We ran DFT-PBEsol on tetragonal strontium copper germanide SrCuGe [I41md, no. 109] and found that its mean density of states in a window of roughly ±0.2 eV centred on EF is 0.471 states/eV per atom.

When monoclinic NiBi2 intermetallic [C2/m, no. 12] (at 1.5 GPa) is calculated with DFT-r2SCAN, the mean density of states in a window of roughly ±0.2 eV centred on EF is 0.433 states/eV per atom.

We ran DFT-PBEsol on cubic ordered Zr0.5Hf0.5Ru [Fm-3m, no. 225] and found that its mean density of states in a window of roughly ±0.2 eV centred on EF is 0.230 states/eV per atom, its average electron speed at the Fermi level is 4.575 10⁵ m/s, its ħω_p (directional average) is 4.367 eV and its directionally averaged resistivity–mean free path product is 19.63 10⁻¹⁶ Ω m².

When rhombohedral AuCd2Ga intermetallic [R3m, no. 160] is calculated with MS-PBEl, the mean density of states in a window of roughly ±0.2 eV centred on EF is 0.333 states/eV per atom and the average electron speed at the Fermi level is 10.84 10⁵ m/s.

We ran mBEEF on VPd2 [Immm] (-2.4% uniaxial strain along [001], other dimensions held) and found that its mean density of states in a window of roughly ±0.2 eV centred on EF is 0.797 states/eV per atom, its average electron speed at the Fermi level is 4.100 10⁵ m/s, its strain energy is 8.928 meV per atom and its uniaxial stress (tension positive) is -8.209 GPa.

When Ca2PtB [R3m] is calculated with mBEEF, the mean density of states in a window of roughly ±0.2 eV centred on EF is 0.794 states/eV per atom.

We ran WC on tetragonal AuZn intermetallic [I41/amd, no. 141] and found that its mean density of states in a window of roughly ±0.2 eV centred on EF is 0.174 states/eV per atom and its average electron speed at the Fermi level is 12.52 10⁵ m/s.

We ran r2SCAN-L on monoclinic TaTiGeSi3 [C2, no. 5] and found that its mean density of states in a window of roughly ±0.2 eV centred on EF is 0.267 states/eV per atom.

When tetragonal FeSi2 (-2.4% biaxial strain in the (001) plane) is calculated with DFT-HSE06, the mean density of states in a window of roughly ±0.2 eV centred on EF is 0.269 states/eV per atom, the average electron speed at the Fermi level is 3.289 10⁵ m/s, the strain energy is 21.28 meV per atom and the mean in-plane normal stress in the tension-positive convention is -12.51 GPa.

We ran optB88-vdW on monoclinic CuTe2S [Cm, no. 8] and found that its mean density of states in a window of roughly ±0.2 eV centred on EF is 0.289 states/eV per atom, its average electron speed at the Fermi level is 6.412 10⁵ m/s, its ħω_p (directional average) is 3.784 eV and its directionally averaged resistivity–mean free path product is 25.59 10⁻¹⁶ Ω m².

We ran revTPSS on Y6Al2O [Fm-3m] (remark: doubtful: the average over energy may be far from the value at the Fermi level itself, and can even change the other way) and found that its mean density of states in a window of roughly ±0.2 eV centred on EF is 0.836 states/eV per atom.

When tetragonal BaNi2Ga2 intermetallic [I4/mmm, no. 139] is calculated with vdW-DF2, the mean density of states in a window of roughly ±0.2 eV centred on EF is 0.721 states/eV per atom.

We ran vdW-DF-cx on Cd2SnSiAs4 [I-42m] (+3.6% uniaxial strain along [100], other dimensions held) and found that its mean density of states in a window of roughly ±0.2 eV centred on EF is 0.137 states/eV per atom.

When tetragonal TaRh intermetallic [P4/nmm, no. 129] is calculated with HSE12s, the mean density of states in a window of roughly ±0.2 eV centred on EF is 0.578 states/eV per atom and the average electron speed at the Fermi level is 4.499 10⁵ m/s.

When hexagonal CrRh2 intermetallic [P63/mmc, no. 194] is calculated with vdW-DF2, the mean density of states in a window of roughly ±0.2 eV centred on EF is 0.959 states/eV per atom.

When Mg5Si [P-62m] is calculated with DFT-r2SCAN (remark: doubtful), the mean density of states in a window of roughly ±0.2 eV centred on EF is 0.366 states/eV per atom.

We ran sX-LDA on BaPtZnIn [R3m] and found that its mean density of states in a window of roughly ±0.2 eV centred on EF is 0.491 states/eV per atom and its average electron speed at the Fermi level is 5.120 10⁵ m/s.

When InGa2Si [Pmmm] is calculated with optB88-vdW (remark: doubtful: the k-mesh, or the interpolation on it, may be too coarse), the mean density of states in a window of roughly ±0.2 eV centred on EF is 0.439 states/eV per atom and the average electron speed at the Fermi level is 9.102 10⁵ m/s.

We ran LAK on Ag3BiS4 [C2/m] (on the lattice of Ag3BiSe4) and found that its mean density of states in a window of roughly ±0.2 eV centred on EF is 0.363 states/eV per atom.

When Pd8SnGe [C2/m] is calculated with BEEF-vdW, the mean density of states in a window of roughly ±0.2 eV centred on EF is 0.442 states/eV per atom.

We ran DFT (LDA) on tetragonal V2Co3 intermetallic [I4/mmm, no. 139] and found that its mean density of states in a window of roughly ±0.2 eV centred on EF is 1.069 states/eV per atom, its spin polarization near the Fermi level is -18.87 % and its maximum spin magnetic moment on a single atom is 0.910 μ_B.

We ran DFT-PBEsol on trigonal TaV3Si2C2 [P3m1, no. 156] and found that its mean density of states in a window of roughly ±0.2 eV centred on EF is 0.519 states/eV per atom, its VRH shear modulus G is 117.1 GPa, its VRH-averaged elastic modulus E is 298.3 GPa, its elastic stiffness constant C11 is 322.5 GPa, its elastic stiffness constant C12 is 144.4 GPa and its elastic stiffness constant C13 is 178.7 GPa.

We ran TM on HfRuIrGa [F-43m] (on the lattice of TiRuIrGa) and found that its mean density of states in a window of roughly ±0.2 eV centred on EF is 0.062 states/eV per atom.

We ran DFT-HSE06 on alpha-TiCr2 (+1.5% biaxial strain in the (001) plane) and found that its mean density of states in a window of roughly ±0.2 eV centred on EF is 0.336 states/eV per atom, its strain energy is 4.454 meV per atom and its mean in-plane normal stress in the tension-positive convention is 3.835 GPa.

When orthorhombic Sc3Se2S [Immm, no. 71] (+2% uniaxial strain along [001], other dimensions held) is calculated with DFT (LDA), the mean density of states in a window of roughly ±0.2 eV centred on EF is 0.510 states/eV per atom, the strain energy is 3.499 meV per atom and the uniaxial stress (tension positive) is 2.955 GPa.

When tetragonal VCu intermetallic [P4/mmm, no. 123] is calculated with TM (remark: doubtful), the mean density of states in a window of roughly ±0.2 eV centred on EF is 1.212 states/eV per atom.

We ran DFT (LDA) on cubic CaLaPdCu intermetallic [F-43m, no. 216] and found that its mean density of states in a window of roughly ±0.2 eV centred on EF is 0.638 states/eV per atom, its average electron speed at the Fermi level is 4.962 10⁵ m/s, its VRH shear modulus G is 25.60 GPa, its VRH-averaged elastic modulus E is 68.53 GPa, its elastic stiffness constant C11 is 103.0 GPa and its elastic stiffness constant C12 is 54.64 GPa.

We ran DFT-PBEsol on tetragonal NiMgZn5 intermetallic [P4/mmm, no. 123] and found that its mean density of states in a window of roughly ±0.2 eV centred on EF is 0.361 states/eV per atom.

When monoclinic calcium zinc germanide CaZn2Ge2 [C2/m, no. 12] is calculated with rVV10, the mean density of states in a window of roughly ±0.2 eV centred on EF is 0.176 states/eV per atom.

We ran DFT-HSE06 on tetragonal Ir2ZnGa intermetallic [P4/mmm, no. 123] (on the lattice of Ir2ZnAl) and found that its mean density of states in a window of roughly ±0.2 eV centred on EF is 0.180 states/eV per atom and its average electron speed at the Fermi level is 11.44 10⁵ m/s.

We ran r2SCAN+D3(BJ) on tetragonal AuPt2Zn intermetallic [I-4m2, no. 119] (-1% biaxial strain in the (001) plane) and found that its mean density of states in a window of roughly ±0.2 eV centred on EF is 0.550 states/eV per atom, its average electron speed at the Fermi level is 4.622 10⁵ m/s, its strain energy is 1.255 meV per atom and its mean in-plane normal stress in the tension-positive convention is -1.568 GPa.

We ran rev-vdW-DF2 on tetragonal LaRh2Si2N [I4/mmm, no. 139] and found that its mean density of states in a window of roughly ±0.2 eV centred on EF is 0.373 states/eV per atom.